First-principles data

Q: What does PET-MAD-S 1.6+D3(BJ) (machine-learned potential) give for a neutral native Zr interstitial (Zrᵢ) in ordered ZrBr₂.₅Cl₀.₅ (Amm2) (32-atom simulation cell, with respect to the elemental phases)?
A: The formation energy E_f is 1.39 eV.

Q: What does GGA-PBEsol give for a neutral P vacancy in KH3Cu2P2O8F2 (C2/m) (36-atom cell, from the pure elements) (remark: doubtful)?
A: The formation energy E_f is 10.05 eV.

Q: What does GGA-PBEsol give for a neutral Se vacancy (V(Se)) in Cr₅Te₆Se₂ (C2/m) (26-atom simulation cell, with respect to the elemental phases)?
A: The formation energy E_f is 2.59 eV.

Q: What does HSE give for neutral Cu at an interstitial site (Cuᵢ) in Hg₆BeTe₇ (R3) (28-atom simulation cell, with respect to the elemental phases) (remark: doubtful: it includes the strain energy of another functional's geometry)?
A: The formation energy E_f is 1.39 eV.

Task: estimate the GGA-PBEsol result for a neutral Ir vacancy (V(Ir)) in Al₃RhIr₂ (P4/mmm) (24-atom simulation cell, with respect to the elemental phases).
Answer: formation energy E_f 1.84 eV

Task: estimate the PET-OMat-S+D3(BJ) (machine-learned potential) result for a neutral P-on-N antisite (P(N)) (site 2 of 2) in Al₂Ga₂N₃P (Cmm2) (32-atom simulation cell, with respect to the elemental phases).
Answer: formation energy E_f 1.35 eV

Task: estimate the r²SCAN result for a neutral Al-on-Nb antisite (Al(Nb)) in AlMoNbC (P6₃mc) (32-atom simulation cell, with respect to the elemental phases).
Answer: formation energy E_f 1.53 eV

Q: What does r²SCAN+D4 give for a neutral Sb vacancy (V(Sb)) in ordered GaAs₀.₇₅Sb₀.₂₅ (I4̄2m) (40-atom simulation cell, with respect to the elemental phases)?
A: The formation energy E_f is 3.56 eV.

Task: estimate the PET-OMAD-S+D3(BJ) (machine-learned potential) result for a neutral As-on-Ga antisite (site 2 of 4) in Ga8PAs7 (Fmm2) (32-atom cell, from the pure elements).
Answer: formation energy E_f 1.91 eV

Task: estimate the r²SCAN+rVV10 result for a neutral Ir-on-Ni antisite (Ir(Ni)) in Al₄Cu₂NiIr (Cmm2) (32-atom simulation cell, with respect to the elemental phases).
Answer: formation energy E_f -1.40 eV

Task: estimate the r²SCAN result for a neutral Ir vacancy (V(Ir)) in GaIr₂Sr₂Si (P4mm) (24-atom simulation cell, with respect to the elemental phases).
Answer: formation energy E_f 1.91 eV

Task: estimate the r²SCAN+SOC result for a neutral P-on-As antisite (P(As)) (site 2 of 3) in In₆N₂PAs₃ (P1) (24-atom simulation cell, with respect to the elemental phases) (remark: doubtful: it includes the strain energy of another functional's geometry).
Answer: formation energy E_f 0.00 eV

Task: estimate the LDA result for a neutral Zn vacancy (V(Zn)) (site 2 of 7) in Zn₇S₅SeTe (R3m) (42-atom simulation cell, with respect to the elemental phases) (remark: doubtful: it includes the strain energy of another functional's geometry).
Answer: formation energy E_f 2.45 eV

Task: estimate the HSE result for a neutral Nb-on-Mo antisite in Nb4MoCN4 (P3m1) (40-atom cell, from the pure elements) (remark: doubtful: it includes the strain energy of another functional's geometry).
Answer: formation energy E_f -0.99 eV

Q: What does r²SCAN give for a neutral S vacancy (V(S)) (site 1 of 3) in ordered Mg₀.₄Cd₀.₆S₀.₆Te₀.₄ (Cm) (30-atom simulation cell, with respect to the elemental phases)?
A: The formation energy E_f is 4.76 eV.

Q: What does GGA-PBEsol give for a neutral O vacancy (V(O)) (6-fold site) in HfBa₆O₈ (Fm3̄m) (30-atom simulation cell, with respect to the elemental phases)?
A: The formation energy E_f is 6.48 eV.

Q: What does SevenNet-l3i5 (machine-learned potential) give for a neutral N vacancy (V(N)) in Zr₆NO (R3̄) (32-atom simulation cell, with respect to the elemental phases)?
A: The formation energy E_f is 3.26 eV.

Task: estimate the LDA result for a neutral Sb vacancy (site 3 of 6) in Ga2Al2AsSb3 (Cm) (48-atom cell, from the pure elements) (remark: doubtful: it includes the strain energy of another functional's geometry).
Answer: formation energy E_f 3.10 eV

Q: What does GGA-PBEsol give for a neutral Ir-on-Co antisite (Ir(Co)) (site 2 of 2) in Ga₂PtCo₂IrMn₂ (P4̄m2) (32-atom simulation cell, with respect to the elemental phases)?
A: The formation energy E_f is -0.10 eV.

Q: What does HSE give for a neutral Zr vacancy (V(Zr)) (site 2 of 2) in TiZr₂GeO₈ (Cmm2) (24-atom simulation cell, with respect to the elemental phases)?
A: The formation energy E_f is 17.01 eV.

Task: estimate the r²SCAN+rVV10 result for a neutral In-on-Ga antisite (site 1 of 2) in InGaN2 (Amm2) (32-atom cell, from the pure elements).
Answer: formation energy E_f 1.15 eV

Q: What does rSCAN give for a neutral Mg-on-Ca antisite (Mg(Ca)) (site 2 of 2) in Mg₃Ca₄H₁₄ (P31m) (63-atom simulation cell, with respect to the elemental phases) (remark: doubtful: it includes the strain energy of another functional's geometry)?
A: The formation energy E_f is 1.77 eV.

Q: What does HSE give for a neutral native Se interstitial (Seᵢ) in Y₄LaSe₅ (R3̄m) (30-atom simulation cell, with respect to the elemental phases) (remark: doubtful: it includes the strain energy of another functional's geometry)?
A: The formation energy E_f is 0.68 eV.

Task: estimate the r²SCAN result for a neutral Mg-on-Ti antisite in Mg2TiO4 (Pbam) (28-atom cell, from the pure elements).
Answer: formation energy E_f 7.17 eV

Task: estimate the GGA-PBEsol result for a neutral Zn vacancy in CaZnGe (P31m) (27-atom cell, from the pure elements).
Answer: formation energy E_f 1.17 eV

Q: What does GGA-PBEsol give for neutral H at an interstitial site (Hᵢ) in SnPdBa (P2₁3) (24-atom simulation cell, with respect to the elemental phases)?
A: The formation energy E_f is -0.20 eV.

Task: estimate the MACE-MPA-0 (machine-learned potential) result for a neutral Zn-on-Si antisite (Zn(Si)) (5-fold site) in Zn₄CaSi₃ (P4/mmm) (32-atom simulation cell, with respect to the elemental phases).
Answer: formation energy E_f -0.07 eV

Task: estimate the rVV10 result for a neutral Mo vacancy (V(Mo)) in Mo₂WS₆ (Cm) (36-atom simulation cell, with respect to the elemental phases).
Answer: formation energy E_f 6.23 eV

Q: What does HSE give for a neutral Se vacancy (V(Se)) (site 6 of 7) in ordered Cd₀.₅Zn₀.₅Se₀.₈₇₅Te₀.₁₂₅ (P3m1) (48-atom simulation cell, with respect to the elemental phases) (remark: doubtful: it includes the strain energy of another functional's geometry)?
A: The formation energy E_f is 3.67 eV.

Task: estimate the LDA result for a neutral Ni vacancy (V(Ni)) (site 3 of 3) in Al₄Ni₅Zr (P4/mmm) (40-atom simulation cell, with respect to the elemental phases) (remark: doubtful: it includes the strain energy of another functional's geometry).
Answer: formation energy E_f 1.50 eV

Task: estimate the r²SCAN result for a neutral Pt-on-Nb antisite in Ta3Nb3Pt2 (R32) (32-atom cell, from the pure elements).
Answer: formation energy E_f -0.54 eV

Task: estimate the r²SCAN result for a neutral Ni-on-S antisite (Ni(S)) in NiTa₃S₆ (P6₃22) (40-atom simulation cell, with respect to the elemental phases).
Answer: formation energy E_f 3.49 eV